Computed values

compound; system; functional; remark; activation energy for reaction out of the adsorbed state from the Arrhenius equation at 250 °C [eV]; log10(k/s⁻¹) from the adsorbed state at 250 °C; log k_b (base 10, backward reaction, s⁻¹) at 250 °C; lg of the reactive collision probability at the surface at 250 °C
amorphous SiO₂ with 4.1 Si-CH₃ groups/nm²; reaction HfCl4 → HfCl3* + Cl* (opening one of the surface's Si-O bonds), 1.45 nm² periodic slab, gas held at 10 Pa; transition-state theory on optB88-vdW//r2SCAN+rVV10; "r2SCAN+rVV10 missed its lab check on sticking probabilities; an unconfirmed saddle; may include the release of crowding strain; one patch of a glass that a learned potential made; the slab may have a lower form; with estimated vibrations"; 1.89; -5.0; -10.4; -13.3